{"compound": "aluminum", "space_group": "Fm-3m", "system": "substitutional molybdenum", "method": "optB86b-vdW on r²SCAN geometries", "remark": "not checked against measurements", "Mo defect formation energy (reference: elemental bulk Mo) [eV]": -0.66}
{"compound": "Si3H8(ads) on Si-terminated t-WSi2(112) (Cl precoverage = 8.0 nm⁻²)", "system": "supercell area of 1.24 nm²", "method": "rev-vdW-DF2", "remark": "this method missed its lab check on clean surfaces; the surface itself rearranges; the layer rearranges into a lower form than its reference; the layer has a lower arrangement that the search missed; may include a further rebuilding of the surface", "adsorption energy E_ads (negative = bound) [eV]": -0.48, "change in adsorption energy relative to the clean surface (positive = weaker binding) [eV]": 0.06}
{"compound": "P42/nmc tetragonal Hf0.5Zr0.5O2 containing 6.25% tin on the metal sites", "system": "in-plane lattice fixed to the polar phase's (111) plane at -2% biaxial strain, most stable orientation of this phase, one Hf15Zr15Sn2O64 special quasirandom structure", "method": "DFT-r2SCAN", "remark": "the same calculation in r2SCAN+rVV10 missed its lab check; the tetragonal cell is distorted, and is tetragonal only on average", "mean static dielectric constant at fixed strain": 42.6, "strain-clamped static relative permittivity normal to the film, c axis at about 55° to the normal": 52.2, "lowest principal low-frequency permittivity at constant strain, electronic plus ionic": 16.5, "intermediate principal static dielectric constant at constant strain": 39.4, "largest principal low-frequency dielectric constant, clamped (fixed strain)": 71.9}
{"compound": "Ge(100)-(2×1), with one Cl on each dimer atom", "system": "recoil ejection of Ge from the surface, kick along the outward normal to the Ge atom, which has 4 Ge-Ge bonds to the surface and lies 3.28 Å below the highest atom, 1.28 nm² cell at 0 K, one trajectory after a recoil of 10.42 eV", "method": "r²SCAN molecular dynamics", "upward displacement of the Ge atom at 100.35 fs [Å]": 3.53, "upward displacement of the Ge atom at 120.03 fs [Å]": 4.02, "upward displacement of the Ge atom at 141.93 fs [Å]": 4.51, "upward displacement of the Ge atom at 171.52 fs [Å]": 5.07, "upward displacement of the Ge atom at 202.78 fs [Å]": 5.56, "upward displacement of the Ge atom at 238.51 fs [Å]": 6.02}
{"compound": "In-Ga-Zn oxide (amorphous, 3:2:1 metal atomic ratio)", "system": "102 O atoms, melt-quench model no. 6, without defects", "method": "DFT-r2SCAN", "remark": "not checked against measurements; a learned potential made the glass", "standard deviation of the initial-state O 1s core-level shift across atoms [eV]": 0.33, "most negative initial-state O 1s XPS chemical shift from the mean binding energy [eV]": -0.81, "highest O 1s binding energy shift from the atoms' average in the initial-state approximation [eV]": 0.77}
{"compound": "a-Ga-Zn-O (cation ratio Ga:Zn = 5:1)", "system": "O atom (bonded to 2 Ga and 1 Zn; 2.86 Å from the defect) at an O vacancy with two H 2.7 and 4.2 Å away (charge +2; as one H on metal and a hydroxyl; the missing O was bonded to 3 Ga; the metals nearest to the vacant site are Ga at 2.0 Å, Ga at 2.1 Å, Ga at 2.4 Å, Ga at 2.8 Å and Ga at 3.4 Å)", "method": "LAK on r²SCAN geometries", "remark": "such values missed their lab check; a learned potential made the glass", "electric quadrupole coupling constant C_Q of the O-17 nucleus [MHz]": 5.68}
{"compound": "AlIr", "space_group": "Pm-3m", "system": "yttrium diffusion by exchange with a vacancy, occupying the Ir lattice site, associated with a missing Ir atom", "method": "DFT-r2SCAN", "net atomic charge of Y from Bader analysis, lowest-energy state [e]": 1.41, "m_Y, lowest-energy state [μ_B]": 0, "defect relaxation volume in the ground state [Å3]": 8.5, "d_min(Y-Al) in the lowest-energy configuration [Å]": 2.72, "d_min(Y-Ir) in the lowest-energy configuration [Å]": 2.85}
{"compound": "vanadium nitride", "space_group": "P-6m2", "system": "zirconium diffusion by exchange with a vacancy, occupying the V lattice site, associated with a missing V atom", "method": "PBEsol on r²SCAN geometries", "remark": "the same calculation in r2SCAN missed its lab check; a structure wasn't relaxed in its final electronic state", "activation energy of diffusion at a fixed vacancy concentration [eV]": 2.01}
{"compound": "supported Ni_6 cluster on the θ-TaN(0001) surface with a complete NH layer in the next N positions", "system": "most favorable adsorption geometry found, cluster unreacted with the surface", "method": "RPBE", "remark": "the same calculation in r2SCAN+rVV10 missed its lab check; a larger cell may hold a lower, longer shape; rests on an intact structure that is metastable against reacting with the surface; an idealized termination", "dissociation energy into adsorbed 3-atom and 3-atom clusters [eV]": -0.14}
{"compound": "an O vacancy near the interface of SiO2 on 4H-SiC(1-100)", "system": "2.0 Å into the amorphous SiO2 from interface 1, at a site bonded to 2 Si, Fermi level at the VBM of 4H-SiC, against O2 molecules", "method": "DFT-r2SCAN", "remark": "one site in one model; the carrier is trapped on other atoms nearby; not checked against measurements", "formation energy, charge state -1 [eV]": 8.13}
{"compound": "unsupported (110) nanosheet comprising 8 cationic layers of m-HfO2 (P21/c)", "system": "HCl uptake: 3 per 38 Å² per face", "method": "r²SCAN+rVV10", "remark": "not checked against measurements", "avg. bond length of surface Cl (bound to 1 cation) [Å]": 2.49, "mean q_Bader of surface Cl bound to 1 cation [e]": -0.66, "average bond length d_avg of surface Cl coordinated to 2 metal atoms [Å]": 2.56, "mean Bader charge of 2-coordinate chlorine at the surface [e]": -0.67, "average bond length d_avg of surface O coordinated to 3 metal atoms [Å]": 2.07, "mean Bader charge of 3-coordinate oxygen at the surface [e]": -1.29}
{"compound": "gaseous WO2Cl", "system": "name: chlorodioxotungsten", "method": "binary-encounter-Bethe (BEB) theory on G0W0 levels//ωB97X-D3(BJ)", "remark": "not checked against measurements", "peak electron-impact TICS [Å²]": 10.6, "incident electron energy at maximum ionization cross section [eV]": 83}
{"compound": "short-circuited Pt(001)/BaTiO3(001)/Pt(001) capacitor with a tetragonal P4mm film", "system": "17 cation planes, BaO-terminated, fcc Pt strained to the film, abrupt single-domain model, with Sr in place of all the outermost cations at the top interface", "method": "PBEsol on r²SCAN+rVV10 geometries", "remark": "not checked against measurements", "ΦBn(P↑) − ΦBn(P↓), averaged over both interfaces [eV]": -0.37, "energy of the up-polarized state relative to the down-polarized state [J m⁻²]": 0.37}
{"compound": "freestanding (100)-oriented Hf0.5Zr0.5O2 thin film 6 cation layers thick, cut from the ferroelectric orthorhombic Pca2_1 phase", "system": "polar axis c, Hf and Zr in alternate planes, 1×2 cell, bare, doped with 1 N for O and 1 F for O per 51 Å² cell, dopants in the outermost cation layer at the face with the lower vacuum level before doping", "method": "PBEsol on r²SCAN+rVV10 geometries", "remark": "the same calculation in r2SCAN+rVV10 missed its lab check; the doped film is only metastable; the doped film is only metastable with the dopants in the middle", "dopant segregation energy ΔE_seg from the middle of the film (negative when favoured) [eV per N]": -0.831}
{"compound": "bare wurtzite ZnO(10-10)", "system": "adsorbed product of the step AlMe3 → AlMe2* + Me*, coverage 0.75 per nm²", "method": "r²SCAN on r²SCAN+rVV10 geometries", "remark": "the product may have lower forms", "E_vac(with adsorbate) − E_vac(without adsorbate) [eV]": -0.03}
{"compound": "H2_ad → 2 H_ad on Rh(100)", "method": "optB88-vdW//rev-vdW-DF2", "remark": "the same calculation in rev-vdW-DF2 missed its lab check; it probably has a faster way to split; no saddle was found on the path", "Ea along the proposed path (from the adsorbed reactant) [eV]": 0.01, "maximum energy along the proposed reaction path, relative to the gas-phase reactant [eV]": -0.06}
{"compound": "carbon in place of oxygen plus added hydrogen close to where amorphous Al2O3 meets the (001) surface of bixbyite-phase In2O3", "system": "in bixbyite In2O3, 2.5 Å from interface 1", "method": "DFT-r2SCAN", "remark": "one site in one model; a metastable level in HSE06; the same calculation in HSE06 missed its lab check", "0/-1 transition level above the VBM of bixbyite In2O3 [eV]": 1.62}
{"compound": "anatase titanium dioxide", "space_group": "I4_1/amd", "system": "tin-on-titanium substitution", "method": "DD-RSH-CAM", "remark": "a further charge may be stable", "most positive stable charge state [e]": 1}
{"compound": "bare monoclinic ZrO2(-111)", "system": "C atom (in C12H10Co2O6; bonded to 3 C and Co) of reacted dicobalt hexacarbonyl tert-butylacetylene (rearranged), coverage 0.75 per nm²", "method": "r²SCAN+rVV10", "remark": "other products may be lower", "minimum bond distance r_min(C–C) [Å]": 1.42, "length of the longest carbon–carbon bond [Å]": 1.51, "C–Co bond length [Å]": 2.10, "height along the surface normal, measured from the adsorbate-free slab's topmost heavy atom [Å]": 3.4}
{"compound": "4H-silicon carbide", "space_group": "P6_3mc", "system": "carbon-on-silicon antisite paired with an oxygen-on-carbon substitution, 4H polytype, charge +1, spin 1/2, on the hexagonal site of C and the quasi-cubic site of Si, about Cs symmetry, nucleus: C with 1 C at 1.56 Å and 3 Si at 1.91 to 1.95 Å, 1.56 Å from the atom with the most spin, mean of 3 alike", "method": "DFT-HSE06", "principal ¹³C hyperfine coupling constant of smallest magnitude [MHz]": -17.9, "middle principal component of the carbon-13 HFC tensor (ordered by magnitude) [MHz]": -23.2, "largest-magnitude principal value of the ¹³C hyperfine tensor [MHz]": -25.3, "part of the ¹³C hyperfine constant a_iso due to core-electron spin polarization [MHz]": 0.51}
{"compound": "chlorinated α-Al2O3(0001), with 5.1 terminal Cl and 5.1 bridging OH per nm²", "system": "C atom (in C4H10AlO; bonded to 3 H and C; 0.6 Å above the adsorbate-free surface's top heavy atom) of the adsorbed product of the step O-H* + AlMe2(OiPr) → O-AlMe(OiPr)* + CH4, coverage 0.73 per nm²", "method": "PBEsol ΔSCF on r²SCAN+rVV10 geometries", "remark": "not checked against measurements; the product may have lower forms", "C 1s ΔBE relative to C bound to 3 H and C in gas-phase DMAI [eV]": 0.65}
{"compound": "β-Si3N4(0001) functionalized with NH2 at 6.0/nm² and NH at 6.0/nm²", "system": "band of the rock of CH3 bonded to Si (the higher in wavenumber of 2 such; 2 modes per cell) at the reacting site after the step N-H* + SiMe2(NMe2)2 → N-SiMe2(NMe2)* + HNMe2, 1.5 nm² surface cell", "method": "r²SCAN+rVV10", "remark": "such values missed their lab check in r2SCAN+rVV10; the product may have lower forms", "min. harmonic freq. in the band [cm⁻¹]": 842, "max. harmonic freq. in the band [cm⁻¹]": 856}
{"compound": "ditungsten carbide", "space_group": "P-31m", "system": "interstitial nitrogen (N(i)) diffusion, in its equilibrium configuration N kicks out a host C atom and occupies its site", "method": "DFT-r2SCAN", "remark": "not checked against measurements; the lowest interstitial has a host atom off its site, which may take a high barrier to reach; in the undisturbed crystal it would dissolve less, bind to vacancies more strongly and perhaps move faster; reaching this path from the most stable site may cost more", "migration energy for three-dimensional diffusion excluding zero-point energy [eV]": 2.01, "activation barrier for 3D migration including zero-point vibrational energy [eV]": 2.00}
{"compound": "modified H:Si(110), 1 ML H on top Si sites plus 1.6 H per nm²", "system": "recoil ejection of H from the surface, momentum imparted along the outward normal to the topmost atom, H, held to the surface by 1 H-Si bond, 1.25 nm² surface cell at 0 K", "method": "r²SCAN molecular dynamics", "remark": "this method missed its lab check on differences between elements' cohesive energies", "threshold recoil energy [eV]": 3.79, "threshold recoil energy / frozen-atom removal energy": 1.04}
{"compound": "a-In-Zn-O (cation ratio In:Zn = 1:5)", "system": "O atom (bonded to 4 Zn; 3.85 Å from the defect) at interstitial H (charge -1; as a hydroxyl; nearest metals Zn at 2.3 Å, Zn at 2.3 Å, Zn at 2.5 Å, Zn at 2.5 Å and In at 2.6 Å)", "method": "LAK on r²SCAN geometries", "remark": "such values missed their lab check; a learned potential made the glass; it may ionize in a larger cell; metals trap two of the electrons, and in HSE06 such forms are almost never as stable as charge +1", "electric quadrupole coupling constant C_Q of the O-17 nucleus [MHz]": 4.11}
{"compound": "interstitial H near the pseudomorphic In0.5Ga0.5P/GaAs(001) interface", "system": "5.3 Å into In0.5Ga0.5P off interface 1, relaxed to 1 P bond(s) at charge +1 and to 1 Ga bond(s) at charge -1", "method": "DFT-HSE06", "remark": "one site in one model; its depth differs with its charge; this method missed its lab check", "Et − Ev (+1/-1), GaAs [eV]": 0.86, "(+1/-1) charge transition level below the CBM of GaAs [eV]": 0.39, "Et − Ev (+1/-1), In0.5Ga0.5P [eV]": 1.21, "(+1/-1) charge transition level below the CBM of In0.5Ga0.5P [eV]": 0.55}
{"compound": "niobium diboride", "space_group": "P6/mmm", "system": "gold diffusion by exchange with a vacancy, occupying the Nb lattice site, associated with a missing Nb atom", "method": "DFT-r2SCAN", "net atomic charge of Au from Bader analysis, lowest-energy state [e]": -0.35, "m_Au, lowest-energy state [μ_B]": 0, "defect relaxation volume in the ground state [Å3]": 2.3, "d_min(Au-B) in the lowest-energy configuration [Å]": 2.09}
{"compound": "polar orthorhombic (Pca21) Hf0.5Zr0.5O2 with La on 12.5% of the cation sites, Ti on 6.25% of the cation sites and compensating vacancies on 3.12% of the O sites", "system": "stress-free, one quasi-random Hf13Zr13La4Ti2O62 cell, single domain, axis 1 the long one and 3 along the polarization as counted from fluorite", "method": "r²SCAN+rVV10", "remark": "not checked against measurements", "C11 [GPa]": 280, "C22 [GPa]": 349, "C33 [GPa]": 339, "C23 [GPa]": 125, "C13 [GPa]": 87, "C12 [GPa]": 127}
{"compound": "a-Ga-Zn-O (cation ratio Ga:Zn = 2:1)", "system": "O atom (bonded to 2 Ga and 1 Zn; 2.93 Å from the defect) at an O vacancy (charge +2; the missing O was bonded to 3 Ga; nearest metals Ga at 2.5 Å, Ga at 3.3 Å, Zn at 3.3 Å, Zn at 3.4 Å and Ga at 3.5 Å)", "method": "DFT-r2SCAN", "remark": "such values missed their lab check; a learned potential made the glass; includes a lasting rearrangement of the glass", "electric quadrupole coupling constant C_Q of the O-17 nucleus [MHz]": 4.75, "asymmetry parameter η of the electric field gradient tensor": 0.59}
{"compound": "clean Mo(100) surface after addition of 7.6 Cl/nm²", "system": "recoil ejection of MoCl from the surface, kick along the outward normal to the entire MoCl group with the ligands it shares with neighbours, 9 Mo–Mo, 1 Mo–Cl and 1 Cl–Mo surface bonds, Mo 2.03 Å beneath the top atom, cell area 0.79 nm², 0 K", "method": "DFT-r2SCAN", "remark": "this method missed its lab check on differences between elements' cohesive energies", "energy cost of removing a neutral MoCl group with both fragment and surface held rigid [eV]": 7.64}
{"compound": "CF2 on α-quartz SiO2(10-10) hydroxylated with 7.6 vicinal ≡Si–OH per nm²", "system": "non-dissociative adsorption, θ = 0.76 nm⁻²", "method": "r²SCAN+rVV10", "remark": "this method missed its lab check; at best metastable, as a reacted form is lower in r2SCAN+rVV10", "adsorption energy (negative if bound) [eV]": -0.48}
{"compound": "In-Ga-Zn oxide (amorphous, 5:1:6 metal atomic ratio)", "system": "O atom (bonded to 1 In, 1 Ga and 1 Zn; to 2 In, 1 Ga and 1 Zn without the defect; 3.28 Å from the defect) at an O vacancy with one H 3.3 Å away (charge -1; as H on metal; the missing O was bonded to 2 In and 2 Zn; the metals nearest to the vacant site are In at 1.6 Å, Zn at 1.8 Å, Zn at 2.0 Å, Zn at 2.3 Å and Zn at 3.6 Å)", "method": "LAK on r²SCAN geometries", "remark": "such values missed their lab check; a learned potential made the glass; it may ionize in a larger cell; metals trap two of the electrons, and in HSE06 such forms are almost never as stable as charge +1", "electric quadrupole coupling constant C_Q of the O-17 nucleus [MHz]": 3.94}